With ωB97X-D3(BJ), we obtain for the reactant complex of the gas-phase abstraction Co(acac)2 + OH → Co(CH3C(O)CHC(CH2)O)(acac) + H2O (quintet; acac: acetylacetonate) a scissile C–H bond distance of 1.10 Å, a Mayer bond order of the C–H bond broken in the reaction of 0.95, a r_O–H (bond formed during the reaction) of 3.50 Å and an O-H MBO (bond formed on reaction) of 0.00.
With DD-r2SCAN, we obtain for a vacancy of Si next to interstitial O in 4H-SiC in P63mc (on the hexagonal site of Si, net spin 0 μB at charge 0 and 1 μB at charge -1) (remark: the same atoms are lower as another defect; the spin is unsure; may be a broken-symmetry spin state; other motions may carry the capture; such barriers missed their lab check, and real ones can be far lower) a Marcus activation energy for electron capture by the defect in charge state 0 of 0.31 eV.
With RPBE//r2SCAN+rVV10, we obtain for the reaction AsH2* + H* → AsH* + H2(g) (elimination from an adsorbed fragment; the group's H leaves with the other site's H) at two bonded surface atoms (Ge-AsH2 and Ge-H) on otherwise H-covered Si(110) (1.25 nm² cell) (remark: not checked against measurements; the path's product lies well above the lowest) a reaction energy ΔE with the products at infinite separation of 1.51 eV, a reaction energy to the adsorbed products, before desorption of 1.53 eV and an E_des of the gas-phase product of -0.02 eV.
Calculations on a 6-atom Mn cluster on Ru(0001) covered by a full monolayer of H in fcc hollow sites with r2SCAN+rVV10 (remark: this method missed its lab check; reactions weren't searched for, so a lower one may exist) yield an energy of the configuration with broken surface bonds relative to the lowest-energy intact one of -1.93 eV.
With r2SCAN+rVV10, we obtain for the band of the antisymmetric C-H stretch of CH3 bonded to three Mo (the higher in wavenumber of 2 such; one mode per cell) at the reacting site after the step NMe2* → NMe* + CH3* (earlier: NMe2 is adsorbed alone) on bare (110)-oriented Mo (1.1 nm² per periodic cell) (remark: not checked against measurements; the product may have lower forms) an out-of-plane IR intensity per cell of 0.4 km/mol.
Calculations on an O atom (bonded to 1 In and 3 Zn; 3.14 Å from the defect) at interstitial H (charge -1; as a hydroxyl; nearest metals Zn at 2.5 Å, Zn at 2.6 Å, Zn at 2.7 Å, Zn at 2.7 Å and Zn at 2.8 Å) in a-InZnO (In:Zn = 1:3) with HSE06 on r2SCAN geometries (remark: such values missed their lab check; a learned potential made the glass; it may ionize in a larger cell; metals trap two of the electrons, and in HSE06 such forms are almost never as stable as charge +1; includes a lasting rearrangement of the glass) yield a nuclear quadrupole coupling constant C_Q of ¹⁷O of 2.39 MHz.
With r2SCAN+rVV10, we obtain for (2,4-dimethylpentadienyl)(ethylcyclopentadienyl)ruthenium adsorbed on bare W(110) (molecular adsorption, coverage 0.88 nm⁻²) (remark: this method missed its lab check; partly dissociated, with a bond stretched by over 18%) an E_slab+ads − E_slab − E_ads,free of -4.55 eV.
Calculations on a surface Co atom (bonded to 9 Co, and to Si of the adsorbate; 0.1 Å below the adsorbate-free surface's top heavy atom; one of 3 alike) beside reacted SiBr4 (split into BrSi (on Co) and 3 × Br (on Co)) on adsorbate-free Co (0001) facet (surface coverage 1.19 nm⁻²) with r2SCAN ΔSCF on r2SCAN+rVV10 geometries (remark: its lab check passed, but had no case like this; its calibration, in a metal, may not carry over; other products may be lower; about the mean of a spin-split line) yield a Co 2p3/2 BE (vs. EF, one-point calibration to experiment) of 778.42 eV.
With harmonic transition-state theory on r2SCAN+rVV10//rev-vdW-DF2, we obtain for the reaction IrCp(CO)2* → Ir(CO)2* + (Cp)* on Ir(111) precovered with 5.6 NH per nm² (slab cell with a surface area of 1.61 nm²) (remark: the same calculation in rev-vdW-DF2 missed its lab check on clean surfaces' barriers; the layer rearranges into a lower form than its reference; the layer has a lower arrangement that the search missed; the barrier may be too high, as the path starts above the reactants' lowest state; counts from the reactant's rearranged layer; the top may be too high, as its layer is in a higher form than the reactant's; the search may have missed a lower arrangement of the layer; no saddle was found on the path; may be too fast, as any rise to the separated fragments isn't counted) a log10 of the forward rate constant in s⁻¹ at 200 °C of -16.0, a log10 of the forward rate constant in s⁻¹ at 300 °C of -10.5 and a log10 of the forward rate constant in s⁻¹ at 400 °C of -6.7.
With optB86b-vdW, we obtain for 2L BN (parallel stacking, Ab Bc → Ab Ca sliding) (strain: +1% biaxial, stacking order: bottom → top, anions: uppercase) (remark: not checked against measurements; this method probably binds layers somewhat too strongly) an interlayer binding energy per unit area of 23.88 meV Å⁻², a barrier height along the sliding path of 4.62 meV per unit cell and a sliding barrier per area ΔE/A of 0.829 meV Å⁻².
Calculations on an In atom (bonded to 6 O; 3.42 Å from the defect) (the higher in coupling of 2 such) at interstitial H (charge -1; as H on metal; nearest metals Ga at 1.6 Å, Ga at 2.9 Å, In at 3.4 Å, In at 3.4 Å and Ga at 3.5 Å) in a-InGaO (In:Ga = 1:5) with HSE06 on r2SCAN geometries (remark: such values missed their lab check, which had only other elements; a learned potential made the glass; usually not the lowest form at this charge; the sign means little, as η is near 1) yield an indium-115 quadrupolar coupling C_Q of -166 MHz.
Calculations on the band of the antisymmetric Si-N stretch of NH bonded to two Si (mixed with the bend of OH bonded to Si; one mode per cell) at the reacting site after the step O-H* + HfCl4 → O-HfCl3* + HCl on β-Si3N4(0001) functionalized with OH at 6.0/nm² and NH at 6.0/nm² (1.5 nm² per periodic cell) with r2SCAN+rVV10 (remark: the product may have lower forms) yield a mean internuclear distance r of the bonds taking part in the stretch of 1.701 Å, a bond-parallel Cartesian force constant k∥ between the two bonded atoms of 21.5 eV/Å² and a portion of the band attributable to the stated motion of 40 %.
With DD-PBE0, we obtain for F occupying the oxygen site in amorphous 2:1:1 In-Ga-Zn oxide (on a threefold-coordinated O site with In neighbors at 2.02, 2.06 and 2.12 Å in the pristine host) (remark: a learned potential made the glass; not checked against measurements; one site in one model) a Fermi level, counted upwards from the conduction band minimum, at which the ion takes two electrons and parts into a neutral O vacancy and a distant ion (charge +1) of 0.21 eV.
Calculations on an O atom (bonded to 2 In and 1 Ga; 3.37 Å from the defect) at an O vacancy holding one H (charge +1; as H on metal; the missing O was bonded to 4 In; nearest metals In at 2.2 Å, In at 2.2 Å, In at 2.5 Å, In at 2.6 Å and Ga at 3.6 Å) in a-InGaO (In:Ga = 2:1) with DFT (r2SCAN) (remark: such values missed their lab check; a learned potential made the glass) yield a nuclear quadrupole coupling constant C_Q of ¹⁷O of 5.23 MHz and an asymmetry parameter of the nuclear quadrupole interaction of 0.32.
Calculations on an O atom (bonded to 3 Ga at 1.84 to 1.87 Å) in a-GaZnO (Ga:Zn = 5:1) (no defects, quench #6) with r2SCAN with semicore states (remark: such values missed their lab check; a learned potential made the glass) yield a nuclear quadrupole coupling constant C_Q of ¹⁷O of 5.34 MHz.
Calculations on the vacancy–Mg complex (VO–MgZr) in monoclinic zirconia in P2_1/c (charge +1, spin 1/2, on the O site with 3 Zr at a mean 2.09 Å, about C1 symmetry, nucleus: O with 3 Zr at 2.05 to 2.20 Å, 2.6 Å from the atom with the most spin) with PBEsol on HSE06 geometries (remark: this charge is never the stable one) yield a ¹⁷O Fermi contact term of -11.2 MHz, a ¹⁷O dipolar hyperfine coupling T (A∥ = a_iso + 2T) of -17.0 MHz and a Voronoi spin population of the atom of 0.108 electrons.
Calculations on Ga_Hf defect near the interface between amorphous HfO2 and the amorphous In3GaZn2O8 beneath it (5.8 Å into the amorphous HfO2 from interface 2, at a site bonded to 6 O, Fermi level at the VBM of amorphous In3GaZn2O8, against α-Ga and hcp Hf) with hybrid DFT (HSE06) (remark: one site in one model; a hybrid's energy for a metal is a doubtful reference; not checked against measurements) yield a defect formation energy in charge state +1 of 5.05 eV, a defect formation energy in charge state 0 of 6.76 eV and a defect formation energy in charge state -1 of 7.77 eV.
Calculations on the Si–C complex (SiHf–CO) in ordered Hf0.5Zr0.5O2 in Pc (polar orthorhombic phase, Hf and Zr in alternate (001) planes, charge -2, at a 4-fold site of O, C1 symmetry, local vibrational mode: the 3rd highest of 3) with PBEsol at r2SCAN's lattice (remark: its lab check passed, but had no case like this; the structure may be metastable in r2SCAN; may lie within the host's longitudinal optical band) yield a harmonic wavenumber of 769 cm^-1.
With HSE06-D3(BJ)//r2SCAN+rVV10, we obtain for a neutral Sc atom on Al's site in clean AlN(000-1)-(2×2) with Al adatoms (in-plane supercell area 1.00 nm²) (remark: r2SCAN+rVV10 missed its lab check) an energy change on moving the atom from the sixth atomic layer into an adatom's place, negative if favourable of -1.72 eV, an E_seg (layer 6 → layer 2), negative if favorable of -1.40 eV and an E_seg, 6th → 4th layer (negative if favorable) of 0.01 eV.
With B3LYP-D4/C-PCM, we obtain for the third transition state of the In-O bond rupture mechanism in the wet etching of In2O3 by aqueous HF2⁻ (cluster model InCl2(H2O)-OIn(OH)2(H2O)) (3 further explicit waters, etchant at 1 mol/L, a path on which the metal first binds the new group; at this point: 2 H transfers) an interatomic distance r(In-O) for the bond to the departing group of 2.286 Å and an abs(ν_imag) of 858 cm^-1.
Calculations on a free-standing (100) slab of polar orthorhombic (Pca21) HfO2 with 6 cation layers (polar axis c, 1×2 cell, bare, 2 Sm for Hf and 1 O vacancy per 51 Å² cell, dopants in the middle layers) with one-shot HSE06 on r2SCAN+rVV10 orbitals and geometries (remark: not checked against measurements; the doped film is only metastable; the k-mesh can miss a band edge; 4f levels left out) yield an IP (surface with the higher vacuum level) of 8.44 eV, an ionisation potential referenced to the lower of the two faces' vacuum levels of 7.74 eV, an electron affinity of the surface with the higher vacuum level of 4.02 eV, a lower-vacuum-level-side electron affinity of 3.32 eV and a calculated bandgap energy (counting any surface states) of 4.4 eV.
Calculations on a free-standing (001) film of 6 cation layers cut from monoclinic (P21/c) ZrO2 (2×1 cell, bare, doped with 2 In for Zr and 1 O vacancy per 54 Å² cell, dopants in the outermost cation layer) with r2SCAN on r2SCAN+rVV10 geometries (remark: not checked against measurements) yield a dopant solution energy per In atom, bixbyite In2O3 consumed and monoclinic ZrO2 released of 0.151 eV per In and a doping-induced change in the vacuum level difference (dopant-side surface minus opposite surface) of -0.55 eV.
With PBE0-D3(BJ)/SMD//B3LYP-D4, we obtain for the aqueous cleavage of the Si-O bond of Si(OH)3-OB(OH)3⁻ (a cluster model of borosilicate glass) by H3PO4 with H3O⁺ (3 additional explicit water molecules, 1 M preassociated etchant, associative pathway) (remark: this method missed its lab check) a Gibbs free energy of the reactant complex relative to the separated reactants at 25 °C of -46.6 kJ/mol, a G_rel of the 1st TS (forming Si–O bond, 25 °C, zero at separated reactants) of 15.1 kJ/mol, a ΔG of the first intermediate (adduct) vs. separated reactants at 25 °C of 5.5 kJ/mol, a Gibbs free energy of the second transition state (H transfer) relative to the separated reactants at 25 °C of 11.1 kJ/mol, a ΔG(separated reactants → adduct Int2) at 25 °C of 9.5 kJ/mol and a Gibbs free energy change from the isolated reactants to transition state 3 (silicon–oxygen bond scission) at 25 °C of 11.9 kJ/mol.
Calculations on an H atom (neighbours In at 1.81 Å (which has 4 O), In at 2.16 Å (4 O); nearest O at 2.49 and 2.81 Å) at an O vacancy holding one H (charge -1; as H on metal; the missing O was bonded to 3 In; nearest metals In at 1.9 Å, In at 2.2 Å, In at 2.2 Å, Zn at 3.5 Å and Zn at 3.5 Å) in amorphous InGaZnO_x (In/Ga/Zn molar ratio 3/1/2) with LAK on r2SCAN geometries (remark: such values missed their lab check, which had only other elements; a learned potential made the glass; it may ionize in a larger cell; metals trap two of the electrons, and in HSE06 such forms are almost never as stable as charge +1; includes a lasting rearrangement of the glass) yield a C_Q(²H) of 0.066 MHz and an asymmetry parameter of the nuclear quadrupole interaction of 0.03.
Calculations on As on Te's site next to P on Te's site in zinc-blende CdTe in F-43m (charge +1, Cs symmetry, local vibrational mode: the 3rd highest of 4) with RPBE at r2SCAN's lattice yield an ω_harm (64-site cell, 1 k-point) of 250 cm^-1.
Calculations on the reaction HiPr-amd* → iPr-amd* + H* on Al/Cu-terminated θ-CuAl2(101) (HiPr-amd: N,N'-diisopropylacetamidine, iPr-amd: N,N'-diisopropylacetamidinate) with RPBE//rev-vdW-DF2 (remark: not checked against measurements) yield a reaction energy with each species adsorbed separately of 0.06 eV.
Calculations on the reaction Hf(CH3O)(MeCp)2(CH3)* → Hf(MeCp)2(CH3)* + CH3O* on Hf/N-terminated HfN(100) with optB88-vdW//rev-vdW-DF2 (remark: the same calculation in rev-vdW-DF2 missed its lab check) yield an Ea from the adsorbed reactant of 1.00 eV and a transition-state energy relative to the gas-phase reactant of -1.52 eV.
Calculations on the gas-phase ion-pair formation e⁻ + Mg(NMe2)2 → Mg(NMe2)⁻ + NMe2⁺ (rearranged) + e⁻ with ωB97M-V//ωB97X-D3(BJ) (remark: not checked against measurements) yield a thermodynamic threshold energy at 0 K of 7.44 eV.
With rev-vdW-DF2, we obtain for the band of the O-H stretch of weakly hydrogen-bonded OH bonded to Si (mixed with the O-H stretch of weakly hydrogen-bonded OH bonded to La and Si; one mode per cell) at the reacting site after the step La-O-H* + Hf(NMe2)4 → La-O-Hf(NMe2)3* + HNMe2 (earlier: LaCp3 binds at O-H and loses Cp as CpH, then H2O replaces the grafted group's Cp with OH, releasing CpH (twice)) on α-cristobalite SiO2(101) slab bearing 4.9 single silanols (≡Si-OH) per square nanometer of surface (1.6 nm² per periodic cell) (remark: not checked against measurements; other bonds also changed, which the equation doesn't show; the product may have lower forms) an out-of-plane IR intensity per cell of 8.2 km/mol.
Calculations on the vacancy–C complex (VO–CO) in baddeleyite-type hafnium oxide (3-fold Hf-coordinated O site (mean distance 2.08 Å) and 3-fold Hf-coordinated O site (mean distance 2.08 Å), total magnetic moment 1 μB for q = +3 and 0 μB for q = +2, metastable configuration for q = +2) with hybrid DFT (HSE06) (remark: it has rearranged away from the named sites; one charge is never the lowest (negative U); the host also self-traps holes; such values missed their lab check) yield a full width at half maximum of the emission band at 0 K for hole capture at charge +2 of 0.52 eV.
Calculations on the sublimation 1/2 Y2(OtBu)2(C5H5)4(s) → YC14H19O(g) (hypothetical molecular crystal isostructural with its erbium counterpart, space group P21/c, 2 formula units per primitive cell) with rev-vdW-DF2 (remark: this method missed its lab check on differences between like compounds) yield a zero-point energy difference (gas − solid) of -7.6 kJ/mol.
With DFT (r2SCAN), we obtain for decohesion at a (10-10) layer of silicon atoms substituting for aluminum in aluminum nitride in P6_3mc (wurtzite, 1.62 Si atoms/nm² (1 per 4 primitive surface cells), charge-neutral supercell, cleavage across an interlayer spacing of 1.79 Å, both faces terminated by Al and N, Si in the bulk before cleavage) (remark: on a k-mesh that may miss the band edges) a calculated bandgap with any defect states taken into account of 0.00 eV.